Q: What does HSE06 on r²SCAN geometries give for an O atom (bonded to 1 In, 1 Ga and 1 Zn; 3.57 Å from the defect) at an O vacancy holding one H (charge +1; as H on metal; the missing O was bonded to 2 In and 1 Zn; nearest metals Zn at 1.9 Å, In at 2.1 Å, In at 2.3 Å, Ga at 3.2 Å and Ga at 3.3 Å) in melt-quenched amorphous InGaZnO4 (quench rate 270 K/ps) (remark: such values missed their lab check; a learned potential made the glass)?
A: The nuclear quadrupole coupling constant C_Q of ¹⁷O is 5.36 MHz.

Q: What does r²SCAN give for an O atom (bonded to 4 Ga at 1.88 to 2.15 Å) in Ga2O3 in the amorphous phase (defect-free, quenched sample 3) (remark: such values missed their lab check; a learned potential made the glass)?
A: The nuclear quadrupole coupling constant C_Q of ¹⁷O is 3.08 MHz and the EFG asymmetry parameter η is 0.33.

Task: estimate the HSE06 on r²SCAN geometries result for an O atom (bonded to 3 In and 1 Ga; 3.74 Å from the defect) at an O vacancy (charge 0; the missing O was bonded to 1 In and 2 Ga; nearest metals Ga at 2.0 Å, In at 2.1 Å, Ga at 2.3 Å, In at 2.4 Å and In at 3.2 Å) in amorphous oxide of In and Ga in the atomic ratio 2:1 (remark: such values missed their lab check; a learned potential made the glass).
Answer: nuclear quadrupole coupling constant C_Q of ¹⁷O -1.78 MHz

Q: What does r²SCAN give for an O atom (bonded to 2 In and 1 Ga; 3.88 Å from the defect) at interstitial H (charge -1; as H on metal; nearest metals Zn at 1.8 Å, In at 1.8 Å, Ga at 2.5 Å, Ga at 3.1 Å and In at 3.2 Å) in amorphous multicomponent oxide with In, Ga and Zn cations in a mole ratio of 2:2:1 (remark: such values missed their lab check; a learned potential made the glass; usually not the lowest form at this charge)?
A: The nuclear quadrupole coupling constant C_Q of ¹⁷O is 4.90 MHz and the EFG asymmetry parameter η is 0.42.

Q: What does r²SCAN give for an O atom (neighbours Ga at 1.88 Å (which has 4 O), Ga at 1.94 Å (5 O), In at 2.12 Å (5 O); 2.93 Å from the defect) at an O vacancy (charge 0; the missing O was bonded to 3 In and 1 Ga; nearest metals Ga at 1.6 Å, In at 1.9 Å, In at 2.4 Å, In at 2.5 Å and In at 3.7 Å) in amorphous oxide of In and Ga in the atomic ratio 3:1 (remark: such values missed their lab check; a learned potential made the glass)?
A: The nuclear quadrupole coupling constant C_Q of ¹⁷O is 6.53 MHz and the EFG asymmetry parameter η is 0.37.

Q: What does LAK on r²SCAN geometries give for an O atom (bonded to 1 Ga and 2 Zn; 3.28 Å from the defect) at an O vacancy holding one H (charge +1; as H on metal; the missing O was bonded to 4 Zn; nearest metals Zn at 1.8 Å, Zn at 1.9 Å, Zn at 1.9 Å, Zn at 2.7 Å and Ga at 3.8 Å) in amorphous oxide of Ga and Zn in the atomic ratio 1:5 (remark: such values missed their lab check; a learned potential made the glass)?
A: The nuclear quadrupole coupling constant C_Q of ¹⁷O is 3.97 MHz.

Task: estimate the r²SCAN result for an O atom (bonded to 4 Zn; 3.26 Å from the defect) at an O vacancy (charge 0; the missing O was bonded to 1 In and 3 Zn; nearest metals Zn at 1.8 Å, Zn at 1.8 Å, Zn at 1.8 Å, In at 2.2 Å and Zn at 3.1 Å) in amorphous oxide of In and Zn in the atomic ratio 1:3 (remark: such values missed their lab check; a learned potential made the glass; includes a lasting rearrangement of the glass).
Answer: nuclear quadrupole coupling constant C_Q of ¹⁷O -2.33 MHz and EFG asymmetry parameter η 0.26

Task: estimate the HSE06 on r²SCAN geometries result for an O atom (bonded to 2 In, 1 Ga and 1 Zn; 2.92 Å from the defect) at interstitial H (charge -1; as H on metal; nearest metals In at 1.7 Å, In at 2.1 Å, In at 3.1 Å, In at 3.5 Å and Ga at 4.0 Å) in amorphous multicomponent oxide with In, Ga and Zn cations in a mole ratio of 3:1:1 (remark: such values missed their lab check; a learned potential made the glass; usually not the lowest form at this charge; includes a lasting rearrangement of the glass).
Answer: nuclear quadrupole coupling constant C_Q of ¹⁷O -2.18 MHz

Task: estimate the r²SCAN result for an O atom (of a hydroxyl; neighbours Zn at 2.00 Å (which has 3 O), Zn at 2.01 Å (4 O), Zn at 2.02 Å (4 O); H at 1.021 Å; 1.02 Å from the defect) at interstitial H (charge -1; as a hydroxyl; nearest metals Zn at 2.4 Å, Zn at 2.5 Å, Zn at 2.5 Å, Zn at 2.6 Å and Zn at 2.7 Å) in amorphous oxide of In and Zn in the atomic ratio 1:5 (remark: such values missed their lab check; a learned potential made the glass; metals trap two of the electrons, and in HSE06 such forms are almost never as stable as charge +1; includes a lasting rearrangement of the glass; the sign means little, as η is near 1).
Answer: nuclear quadrupole coupling constant C_Q of ¹⁷O 3.30 MHz and EFG asymmetry parameter η 0.72

Q: What does HSE06 on r²SCAN geometries give for an O atom (bonded to 1 Ga and 3 Zn at 1.86 to 2.02 Å) in amorphous In-Ga-Zn oxide (In:Ga:Zn = 1:1:2) (defect-free, quenched sample 5) (remark: such values missed their lab check; a learned potential made the glass)?
A: The nuclear quadrupole coupling constant C_Q of ¹⁷O is 3.05 MHz.

Q: What does HSE06 on r²SCAN geometries give for an O atom (bonded to 1 In and 3 Zn at 1.99 to 2.11 Å) in amorphous multicomponent oxide with In, Ga and Zn cations in a mole ratio of 4:2:3 (defect-free, quenched sample 6) (remark: such values missed their lab check; a learned potential made the glass)?
A: The nuclear quadrupole coupling constant C_Q of ¹⁷O is 1.79 MHz.

Q: What does HSE06 on r²SCAN geometries give for an O atom (bonded to 2 Ga and 2 Zn; 2.87 Å from the defect) at interstitial H (charge -1; as H on metal; nearest metals Ga at 1.6 Å, Ga at 2.9 Å, Ga at 3.1 Å, In at 3.2 Å and In at 3.2 Å) in amorphous multicomponent oxide with In, Ga and Zn cations in a mole ratio of 1:4:1 (remark: such values missed their lab check; a learned potential made the glass; usually not the lowest form at this charge; includes a lasting rearrangement of the glass)?
A: The nuclear quadrupole coupling constant C_Q of ¹⁷O is 2.77 MHz.

Q: What does LAK on r²SCAN geometries give for an O atom (neighbours In at 2.03 Å (which has 4 O), In at 2.15 Å (5 O), In at 2.36 Å (6 O); 1.37 Å from the defect) at an O vacancy (charge +2; the missing O was bonded to 3 In; nearest metals In at 2.1 Å, In at 2.3 Å, In at 2.5 Å, In at 2.9 Å and In at 3.4 Å) in amorphous multicomponent oxide with In, Ga and Zn cations in a mole ratio of 10:1:1 (remark: such values missed their lab check; a learned potential made the glass)?
A: The nuclear quadrupole coupling constant C_Q of ¹⁷O is -2.79 MHz and the EFG asymmetry parameter η is 0.69.

Q: What does r²SCAN with semicore states give for an O atom (bonded to 1 Ga and 3 Zn at 1.88 to 2.25 Å) in amorphous In-Ga-Zn oxide (In:Ga:Zn = 1:3:6) (defect-free, quenched sample 2) (remark: such values missed their lab check; a learned potential made the glass; the sign means little, as η is near 1)?
A: The nuclear quadrupole coupling constant C_Q of ¹⁷O is 2.90 MHz.

Task: estimate the LAK on r²SCAN geometries result for an O atom (bonded to 2 In and 1 Ga; 3.67 Å from the defect) at interstitial H (charge +1; as a hydroxyl; nearest metals Ga at 2.5 Å, Ga at 2.7 Å, In at 2.7 Å, In at 2.7 Å and Ga at 2.8 Å) in amorphous oxide of In and Ga in the atomic ratio 1:1 (remark: such values missed their lab check; a learned potential made the glass).
Answer: nuclear quadrupole coupling constant C_Q of ¹⁷O 5.19 MHz

Task: estimate the HSE06 on r²SCAN geometries result for an O atom (bonded to 3 In; 2.99 Å from the defect) at an O vacancy holding one H (charge -1; as H on metal; the missing O was bonded to 1 Ga and 2 Zn; nearest metals Zn at 2.0 Å, Zn at 2.0 Å, Ga at 2.1 Å, In at 2.6 Å and Ga at 3.3 Å) in amorphous multicomponent oxide with In, Ga and Zn cations in a mole ratio of 5:1:3 (remark: such values missed their lab check; a learned potential made the glass; metals trap two of the electrons, and in HSE06 such forms are almost never as stable as charge +1).
Answer: nuclear quadrupole coupling constant C_Q of ¹⁷O 5.81 MHz

Task: estimate the r²SCAN result for an O atom (bonded to 1 In, 1 Ga and 2 Zn; 3.06 Å from the defect) at interstitial H (charge -1; as H on metal; nearest metals Ga at 1.5 Å, Zn at 2.6 Å, Ga at 3.0 Å, Ga at 3.0 Å and Ga at 3.1 Å) in amorphous In-Ga-Zn oxide (In:Ga:Zn = 1:3:2) (remark: such values missed their lab check; a learned potential made the glass; usually not the lowest form at this charge; the sign means little, as η is near 1).
Answer: nuclear quadrupole coupling constant C_Q of ¹⁷O -2.52 MHz and EFG asymmetry parameter η 0.90

Q: What does r²SCAN give for an O atom (bonded to 3 In and 1 Zn; 3.12 Å from the defect) at an O vacancy (charge +2; the missing O was bonded to 3 In and 1 Zn; nearest metals In at 2.4 Å, In at 2.4 Å, In at 2.4 Å, Zn at 2.9 Å and In at 3.2 Å) in amorphous In-Ga-Zn oxide (In:Ga:Zn = 3:1:2) (remark: such values missed their lab check; a learned potential made the glass)?
A: The nuclear quadrupole coupling constant C_Q of ¹⁷O is 1.72 MHz and the EFG asymmetry parameter η is 0.06.

Task: estimate the r²SCAN result for an O atom (bonded to 1 In, 1 Ga and 1 Zn; 2.93 Å from the defect) at interstitial H (charge -1; as a hydroxyl; nearest metals Zn at 2.1 Å, Zn at 2.3 Å, Ga at 2.3 Å, In at 2.7 Å and In at 3.0 Å) in amorphous multicomponent oxide with In, Ga and Zn cations in a mole ratio of 2:1:1 (remark: such values missed their lab check; a learned potential made the glass; it may ionize in a larger cell; metals trap two of the electrons, and in HSE06 such forms are almost never as stable as charge +1).
Answer: nuclear quadrupole coupling constant C_Q of ¹⁷O 5.08 MHz and EFG asymmetry parameter η 0.18

Q: What does HSE06 on r²SCAN geometries give for an O atom (bonded to 2 In and 2 Zn; 3.86 Å from the defect) at an O vacancy holding one H (charge -1; as H on metal; the missing O was bonded to 3 In and 1 Zn; nearest metals Zn at 1.8 Å, In at 1.8 Å, In at 2.2 Å, Zn at 2.9 Å and In at 3.2 Å) in amorphous oxide of In and Zn in the atomic ratio 2:1 (remark: such values missed their lab check; a learned potential made the glass; it may ionize in a larger cell; metals trap two of the electrons, and in HSE06 such forms are almost never as stable as charge +1)?
A: The nuclear quadrupole coupling constant C_Q of ¹⁷O is 2.36 MHz.

Q: What does LAK on r²SCAN geometries give for an O atom (of a hydroxyl; neighbours In at 2.17 Å (which has 5 O), In at 2.24 Å (6 O), In at 2.33 Å (6 O); H at 0.977 Å; 0.98 Å from the defect) at interstitial H (charge +1; as a hydroxyl; nearest metals In at 2.5 Å, In at 2.6 Å, In at 2.8 Å, Ga at 3.1 Å and In at 3.1 Å) in amorphous In-Ga-Zn oxide (In:Ga:Zn = 4:1:1) (remark: such values missed their lab check; a learned potential made the glass)?
A: The nuclear quadrupole coupling constant C_Q of ¹⁷O is -6.32 MHz and the EFG asymmetry parameter η is 0.39.